Q: What does HSE06 give for the (001) surface of Ta5Ru6Cu (#71) (19.7 Å thick film)?
A: The density of states within about 0.2 eV of the Fermi energy is 0.383 states/eV per atom.